First-principles data

the reaction ZnI2* → ZnI* + I* on Mo(110)
functional: rev-vdW-DF2
Zn-I distance in the transition state (breaking bond): 3.62 Å
magnitude of the transition state's imaginary frequency (rigid slab): 36 cm-1
net Bader charge on the adsorbate in the transition state: -0.78 e
zero-point correction to the forward barrier: 0.00 eV